DFT results

## nickel disilicide (Fm-3m, no. 225), randomly distributed N interstitials, concentration of 2.9 per 100 host sites, no thermal vibrations, isotropic average
PBEsol + Kubo-Greenwood results
remark: not checked against measurements; over 15% unsure, as the sampled cells differ
residual resistivity: 57.0 μΩ cm
residual resistivity per defect concentration: 20 μΩ cm per % of sites